Simulation summary

Task: estimate the r2SCAN+U result for CuMn(CO3)2 (space group P-1).
Answer: density 4.04 g/cc and E_compound − E_competing phases 7 meV/atom

Q: What does DFT (PBE) give for Cs2KCoCl6 (space group Fm-3m)?
A: The density is 3.16 g/cc, the E_compound − E_competing phases is -1 meV/atom and the E_coh is 3.07 eV per atom.